Computed values

crystal & space group & method & remark & total magnetic moment per atom [μB per atom] \\
\hline
CrMn2Pd & Fm-3m, #225 & PBEsol & doubtful & 1.19 \\